Computed values

Compound	Space group	Case	Method	E_surf [J m⁻²]
CaLiSb(0 0 1) slab	Pnma	4.1-Å-thick slab	PET-MAD-S 1.6 (machine-learned potential)	0.7
L12 Rh3Ti(1 1 1) slab	-	6.6-Å-thick slab	CHGNet 0.3.0 (machine-learned potential)	1.4